Simulation summary

formula & space group & case & functional & remark & result \\
\hline
kesterite-type Ag₂ZnGeS₄ & - & - & AMSET without the carriers' screening of phonons (r2SCAN's bands fitted to HSE06's, with spin-orbit coupling) & - & AMSET hole drift mobility at T = 600 K 6 cm²/Vs; maximum p-type power factor at 600 K from AMSET 10.9 μW/(cm K²); AMSET-predicted Seebeck coefficient α at nh = 10¹⁹ cm⁻³ and T = 600 K 497 μV K⁻¹; figure of merit zT at 600 K and optimal hole doping, using an assumed value of κl 0.46; AMSET hole mobility along the second-best axis at 600 K 6 cm²/Vs; hole POP scattering rate at 600 K (undoped crystal) 191.1 per ps \\
LiRa3Zr5Ta3O21 & Cmc21 & - & TASK & - & computed offset of the lowest direct gap above the band gap from the TASK meta-GGA 0.00 eV \\
B2 CuZn & - & - & r2SCAN & - & λep⟨(ħω)²⟩ with the r²SCAN functional 78 meV²; r2SCAN logarithmically averaged phonon energy ħω_log 12.6 meV \\
infinite-layer NdNiO₂ & - & (101) facet & r2SCAN & - & E_surf 1.17 J/m^2 \\
PtRhTe3 & R-3m & - & r2SCAN+rVV10 & - & average volume per atom 23.6 Å³/atom \\
Sc5GeTe5 & C2/m & - & r2SCAN+rVV10 & - & net magnetization 0.00 Bohr magnetons per atom \\
lutetium manganese aluminum germanide LuMn₆AlGe₅ & P6mm & - & r2SCAN & the magnetic order is undecided & net magnetization 0.00 Bohr magnetons per atom \\
MgZn4O5 & P3m1 & - & r2SCAN & - & static relative permittivity 8.3 \\
barium lutetium oxide BaLu₂O₄ & Cmcm & - & PBE0 & - & net magnetization 0.00 Bohr magnetons per atom \\
titanium chromium carbide TiCrC₂ & P6₃/mmc & - & r2SCAN & - & maximum on-site magnetic moment 0.62 Bohr magnetons; μ_0M_s 0.00 T; magnitude of the spin polarization at the Fermi level 0.00 %; energy of the lowest non-ferromagnetic order relative to the ferromagnetic state -5 meV per magnetic atom \\
wurtzite CdS & P6₃mc & - & AMSET without the carriers' screening of phonons (r2SCAN's bands fitted to HSE06's, with spin-orbit coupling) & - & AMSET hole drift mobility at T = 600 K 5 cm²/Vs; maximum p-type power factor at 600 K from AMSET 12.1 μW/(cm K²); AMSET-predicted Seebeck coefficient α at nh = 10¹⁹ cm⁻³ and T = 600 K 479 μV K⁻¹; figure of merit zT at 600 K and optimal hole doping, using an assumed value of κl 0.45; AMSET hole mobility along the second-best axis at 600 K 6 cm²/Vs; hole POP scattering rate at 600 K (undoped crystal) 245.9 per ps \\
intermetallic GdY₂Ni₉ & R3̄m & (0001) facet & r2SCAN & - & work function Φ 3.07 eV \\
La₄As₃S & Cmmm & - & PBEsol & - & intrinsic (phonon-limited) resistivity along the easy transport direction at room temperature 24.47 micro-ohm cm; maximum-to-minimum directional resistivity ratio 1.01; electron-phonon resistivity at 77 K in the Ziman approximation 3.79 micro-ohm cm; phonon-limited (1/ρ)(dρ/dT) at room temperature 0.361 % per K; Drude relaxation time at room temperature 18.3 fs; unscreened plasma energy ħω_p calculated with the PBEsol functional 3.30 eV \\
ordered MgSe₀.₂S₀.₈ & I4/m & temperature: 300 & r2SCAN+rVV10 & - & c-axis lattice thermal conductivity at room temperature from the Boltzmann transport equation with r2SCAN 7.82 W m-1 K-1 \\
BiAlTeO₆ & P3̄1c & - & r2SCAN & - & average volume per atom 12.4 Å³/atom \\
lithium bismuth oxide Li₃BiO₄ & Pnma & - & r2SCAN & - & ρ_calc 4.94 g/cm3; signed distance to the hull of all other phases (positive above) 53 meV per atom; cohesion energy 3.92 eV atom⁻¹ \\
KPbPS4 & Pnma & (101) surface & r2SCAN+rVV10 & - & E_surf 0.29 J/m^2 \\
Sc3Sb2Se & P-3m1 & - & r2SCAN+rVV10 & - & E_f -1.36 eV atom⁻¹ \\
scandium nickel arsenide Sc₃Ni₄As₄ & Immm & - & linear response in r2SCAN & - & electron-phonon coupling parameter λel-ph 0.25 \\
potassium zirconium selenide K₂ZrSe₃ & Cmc2₁ & - & r2SCAN & - & rigidity modulus 10 GPa; Young's modulus E 26 GPa \\
Lu7Pd2Te2 & Imm2 & - & r2SCAN+rVV10 & - & bulk modulus 73 GPa \\
potassium lithium lead oxide KLi₃PbO₄ & P1̄ & (010) facet & r2SCAN & - & E_surf 0.54 J/m^2 \\
YMg9Ag3 & C2/m & - & r2SCAN & - & ρ_calc 3.82 g/cm3; signed distance to the hull of all other phases (positive above) 10 meV per atom; cohesion energy 2.31 eV atom⁻¹; density of states at the Fermi energy 0.52 per eV per atom \\
TlNb12Te16 & Cm & - & r2SCAN+rVV10 & - & net magnetization 0.00 Bohr magnetons per atom \\